- tetragonal LiAgIn2S4 (I-4, no. 82): r²SCAN + spin-orbit coupling VB spin splitting 0.00 meV, conduction-band spin splitting 0.00 meV
- trigonal RbSrYCl6 (P-31c, no. 163): r²SCAN + spin-orbit coupling VB spin splitting 0.00 meV, linear-in-k valence-band spin-splitting parameter 0.00 eV Å, conduction-band spin splitting 0.00 meV, conduction-band spin-splitting coefficient α 0.00 eV Å
- triclinic C6H16O4SSn (P-1, no. 2): r²SCAN + spin-orbit coupling VB spin splitting 0.00 meV, linear-in-k valence-band spin-splitting parameter 0.00 eV Å, conduction-band spin splitting 0.00 meV, conduction-band spin-splitting coefficient α 0.00 eV Å
- monoclinic Cs2HfMo3O12 (C2/c, no. 15): r²SCAN + spin-orbit coupling VB spin splitting 0.00 meV, linear-in-k valence-band spin-splitting parameter 0.00 eV Å, conduction-band spin splitting 0.00 meV, conduction-band spin-splitting coefficient α 0.00 eV Å
- trigonal Ag3Co(CN)6 (P-31m, no. 162): r²SCAN + spin-orbit coupling VB spin splitting 0.00 meV, linear-in-k valence-band spin-splitting parameter 0.00 eV Å, conduction-band spin splitting 0.00 meV, conduction-band spin-splitting coefficient α 0.00 eV Å
- orthorhombic Fr2Na3Cl5 (Immm, no. 71): r²SCAN + spin-orbit coupling VB spin splitting 0.00 meV, linear-in-k valence-band spin-splitting parameter 0.00 eV Å, conduction-band spin splitting 0.00 meV, conduction-band spin-splitting coefficient α 0.00 eV Å
- orthorhombic ordered Mg0.25Hg0.75Te (Pmn21, no. 31): r²SCAN + spin-orbit coupling VB spin splitting 0.00 meV, linear-in-k valence-band spin-splitting parameter 0.10 eV Å, conduction-band spin splitting 5 meV, conduction-band spin-splitting coefficient α 0.76 eV Å
- trigonal Sc2CHF (P3m1, no. 156): r²SCAN + spin-orbit coupling VB spin splitting 0.00 meV, conduction-band spin splitting 0.00 meV
- rhombohedral Rb5AuSb2 (R-3m, no. 166): r²SCAN + spin-orbit coupling VB spin splitting 0.00 meV, linear-in-k valence-band spin-splitting parameter 0.00 eV Å, conduction-band spin splitting 0.00 meV, conduction-band spin-splitting coefficient α 0.00 eV Å
- monoclinic NaYSi2O6 (C2/c, no. 15): r²SCAN + spin-orbit coupling VB spin splitting 0.00 meV, linear-in-k valence-band spin-splitting parameter 0.00 eV Å, conduction-band spin splitting 0.00 meV, conduction-band spin-splitting coefficient α 0.00 eV Å
- trigonal ordered Mg0.125Zn0.875O (P3m1, no. 156): r²SCAN + spin-orbit coupling VB spin splitting 0.00 meV, conduction-band spin splitting 0.00 meV
- orthorhombic TlCuHfS3 (Cmcm, no. 63): r²SCAN + spin-orbit coupling VB spin splitting 0.00 meV, linear-in-k valence-band spin-splitting parameter 0.00 eV Å, conduction-band spin splitting 0.00 meV, conduction-band spin-splitting coefficient α 0.00 eV Å
- hexagonal LiSr2CuAs2 (P-6m2, no. 187): r²SCAN + spin-orbit coupling VB spin splitting 0.00 meV, conduction-band spin splitting 0.00 meV
- C11H8N4 (P21/m): r²SCAN + spin-orbit coupling VB spin splitting 0.00 meV, linear-in-k valence-band spin-splitting parameter 0.00 eV Å, conduction-band spin splitting 0.00 meV, conduction-band spin-splitting coefficient α 0.00 eV Å
- cubic perovskite CsCdCl3: r²SCAN + spin-orbit coupling VB spin splitting 0.00 meV, linear-in-k valence-band spin-splitting parameter 0.00 eV Å, conduction-band spin splitting 0.00 meV, conduction-band spin-splitting coefficient α 0.00 eV Å
- monoclinic BaNb2O6 (C2/m, no. 12): r²SCAN + spin-orbit coupling VB spin splitting 0.00 meV, linear-in-k valence-band spin-splitting parameter 0.00 eV Å, conduction-band spin splitting 0.00 meV, conduction-band spin-splitting coefficient α 0.00 eV Å
- Sr2InGaS5 (Cmc21): r²SCAN + spin-orbit coupling VB spin splitting 12 meV, linear-in-k valence-band spin-splitting parameter 0.26 eV Å, conduction-band spin splitting 0.00 meV
- NaBiGe2Cl8 (P-1): r²SCAN + spin-orbit coupling VB spin splitting 0.00 meV, linear-in-k valence-band spin-splitting parameter 0.00 eV Å, conduction-band spin splitting 0.00 meV, conduction-band spin-splitting coefficient α 0.00 eV Å
- triclinic Sr2B5O9(OH)·H2O (P1, no. 1): r²SCAN + spin-orbit coupling VB spin splitting 0.00 meV, conduction-band spin splitting 0.00 meV
- monoclinic Bi2Se3 (C2/m, no. 12): r²SCAN + spin-orbit coupling VB spin splitting 0.00 meV, linear-in-k valence-band spin-splitting parameter 0.00 eV Å, conduction-band spin splitting 0.00 meV, conduction-band spin-splitting coefficient α 0.00 eV Å
- rhombohedral Mg2ZrSnO6 (R3, no. 146): r²SCAN + spin-orbit coupling VB spin splitting 16 meV, conduction-band spin splitting 0.00 meV
- triclinic Sc2S3 (P-1, no. 2): r²SCAN + spin-orbit coupling VB spin splitting 0.00 meV, linear-in-k valence-band spin-splitting parameter 0.00 eV Å, conduction-band spin splitting 0.00 meV, conduction-band spin-splitting coefficient α 0.00 eV Å
- double perovskite Ba2CdWO6 (Fm-3m): r²SCAN + spin-orbit coupling VB spin splitting 0.00 meV, linear-in-k valence-band spin-splitting parameter 0.00 eV Å, conduction-band spin splitting 0.00 meV, conduction-band spin-splitting coefficient α 0.00 eV Å
- tetragonal Cs3MgBr5 (I4/mcm, no. 140): r²SCAN + spin-orbit coupling VB spin splitting 0.00 meV, linear-in-k valence-band spin-splitting parameter 0.00 eV Å, conduction-band spin splitting 0.00 meV, conduction-band spin-splitting coefficient α 0.00 eV Å
- monoclinic Ca(SH)Cl (C2/m, no. 12): r²SCAN + spin-orbit coupling VB spin splitting 0.00 meV, linear-in-k valence-band spin-splitting parameter 0.00 eV Å, conduction-band spin splitting 0.00 meV, conduction-band spin-splitting coefficient α 0.00 eV Å
- C4H13Na5O16P2 (C2/c): r²SCAN + spin-orbit coupling VB spin splitting 0.00 meV, linear-in-k valence-band spin-splitting parameter 0.00 eV Å, conduction-band spin splitting 0.00 meV, conduction-band spin-splitting coefficient α 0.00 eV Å
- tetragonal Na2Nb2O5Cl2 (I4/mmm, no. 139): r²SCAN + spin-orbit coupling VB spin splitting 0.00 meV, linear-in-k valence-band spin-splitting parameter 0.00 eV Å, conduction-band spin splitting 0.00 meV, conduction-band spin-splitting coefficient α 0.00 eV Å
- C16H18N4Na2O12V2 (P-1): r²SCAN + spin-orbit coupling VB spin splitting 0.00 meV, linear-in-k valence-band spin-splitting parameter 0.00 eV Å, conduction-band spin splitting 0.00 meV, conduction-band spin-splitting coefficient α 0.00 eV Å
- orthorhombic La3IO8 (Cmcm, no. 63): r²SCAN + spin-orbit coupling VB spin splitting 0.00 meV, linear-in-k valence-band spin-splitting parameter 0.00 eV Å, conduction-band spin splitting 0.00 meV, conduction-band spin-splitting coefficient α 0.00 eV Å
- Tl2ZnSnBr6 (R-3): r²SCAN + spin-orbit coupling VB spin splitting 0.00 meV, linear-in-k valence-band spin-splitting parameter 0.00 eV Å, conduction-band spin splitting 0.00 meV, conduction-band spin-splitting coefficient α 0.00 eV Å
- hexagonal WO3 (P63cm, no. 185): r²SCAN + spin-orbit coupling VB spin splitting 0.00 meV, conduction-band spin splitting 210 meV, conduction-band spin-splitting coefficient α 0.88 eV Å
- parawollastonite (CaSiO3) (P21/c): r²SCAN + spin-orbit coupling VB spin splitting 0.00 meV, linear-in-k valence-band spin-splitting parameter 0.00 eV Å, conduction-band spin splitting 0.00 meV, conduction-band spin-splitting coefficient α 0.00 eV Å